Computed values

[r2SCAN] Ba4SnGe3O12 in P1: V/N = 17.4 A^3/atom
[MACE-MPA-0 (machine-learned potential)] MgZn2S3 in I-4m2: V/N = 21.2 A^3/atom